## CoB [Pnma], (210) face, NM calculation
r2SCAN meta-GGA results
work function: 5.33 eV

## alpha-MgCl2 [R-3m], temperature: 300
r2SCAN+rVV10 results
lattice thermal conductivity along c at 300 K by the Boltzmann equation in r2SCAN: 1.41 W/(m K)